{"formula": "monoclinic Si₁₀GeC", "sg": "Cm, No. 8", "xc": "DFT-PBEsol", "Vickers hardness predicted by an empirical model [GPa]": 9.396, "speed of sound (longitudinal, polycrystalline) [km s⁻¹]": 8.081, "S-wave velocity of the polycrystalline material [km s⁻¹]": 4.751, "Debye temperature (elastic) [K]": 594.4}